First-principles data

We ran r2SCAN+rVV10 on MgWO4 in C2/c (remark: doubtful) and found that its direction-averaged hole mass m_h (harmonic mean) is 1.454 m₀.
We ran r2SCAN+D3(BJ) on ordered Hg0.4Zn0.6Te in R3m and found that its direction-averaged hole mass m_h (harmonic mean) is 0.126 m₀.
We ran PBEsol+D3(BJ) on SrBeAsH in P3m1 and found that its direction-averaged hole mass m_h (harmonic mean) is 1.644 m₀.
We ran r2SCAN+rVV10 on CrSeI in P21/m and found that its direction-averaged hole mass m_h (harmonic mean) is 1.054 m₀ and its largest atomic spin magnetic moment is 3.094 Bohr magnetons.
We ran rev-vdW-DF2 on digallium pentatelluride (Ga2Te5) in Cmc2_1 (remark: doubtful) and found that its direction-averaged hole mass m_h (harmonic mean) is 0.307 m₀.
When BaCa2Br6 in P-31m is calculated with vdW-DF2, the direction-averaged hole mass m_h (harmonic mean) is 2.571 m₀.
We ran r2SCAN+D3(BJ) on Sb2STe2 in P2/m (remark: doubtful: the gap is so narrow that the bands may be inverted) and found that its direction-averaged hole mass m_h (harmonic mean) is 0.236 m₀.
We ran HSE06 hybrid DFT on NaAg2PS4 in I-42m and found that its direction-averaged hole mass m_h (harmonic mean) is 0.725 m₀.
We ran DFT (PBEsol) on scheelite-type CaMoO4 in I41/a (remark: doubtful) and found that its direction-averaged hole mass m_h (harmonic mean) is 2.107 m₀.
When MgCdZn2Te4 in P3m1 is calculated with r2SCAN meta-GGA, the direction-averaged hole mass m_h (harmonic mean) is 0.321 m₀.
We ran DFT (PBEsol) on SrScAgTe3 in P2_1/m (remark: doubtful: the gap is so narrow that the bands may be inverted) and found that its direction-averaged hole mass m_h (harmonic mean) is 0.258 m₀.
When SnGeSb4Te8 in C2/m is calculated with r2SCAN+rVV10, the direction-averaged hole mass m_h (harmonic mean) is 0.082 m₀.
We ran DFT (PBEsol) on Mg4Pb4TeS3Se4 in P1 and found that its direction-averaged hole mass m_h (harmonic mean) is 0.404 m₀ and its excess enthalpy over a mechanical mixture of C2/m MgPbSSe and C2/m MgPbTeSe is 9.574 meV per atom.
When H2P2ZrO6 in P-3 is calculated with rVV10, the direction-averaged hole mass m_h (harmonic mean) is 3.321 m₀.
When LiCuAl2Se4 in I-42m is calculated with PBEsol+U (remark: doubtful), the direction-averaged hole mass m_h (harmonic mean) is 0.490 m₀.
When Cd2Zn3S2Se3 in Imm2 is calculated with r2SCAN+SOC, the direction-averaged hole mass m_h (harmonic mean) is 0.327 m₀.
We ran r2SCAN+rVV10 on YMn3AlGa3O12 in R-3 (remark: not the ground state) and found that its direction-averaged hole mass m_h (harmonic mean) is 3.608 m₀, its largest atomic spin magnetic moment is 3.457 Bohr magnetons and its excess enthalpy over a mechanical mixture of Im-3 YMn3Al4O12 and Im-3 YMn3Ga4O12 is 2.667 meV per atom.
When BaAgBiS3 in P2_1/m is calculated with optB88-vdW (remark: doubtful), the direction-averaged hole mass m_h (harmonic mean) is 1.409 m₀.
When Sr2CaV2O8 in Cm is calculated with r2SCAN meta-GGA (remark: doubtful: two programs disagree under PBEsol), the direction-averaged hole mass m_h (harmonic mean) is 2.552 m₀.
When Sc2Sb2Se3Te3 in Cm is calculated with r2SCAN+D3(BJ), the direction-averaged hole mass m_h (harmonic mean) is 0.509 m₀.
We ran DFT (PBEsol) on an isolated sheet of indium monoselenide (InSe) and found that its direction-averaged hole mass m_h (harmonic mean) is 3.980 m₀.
When 4H-silver iodide in P6_3mc is calculated with r2SCAN+D3(BJ), the direction-averaged hole mass m_h (harmonic mean) is 0.677 m₀.
We ran r2SCAN meta-GGA on silver metaborate (AgBO2) in C2/c and found that its direction-averaged hole mass m_h (harmonic mean) is 1.871 m₀.
We ran rMS-RPBEl on Cs2Rb2Na8AsP3 in Fmm2 and found that its direction-averaged hole mass m_h (harmonic mean) is 1.269 m₀.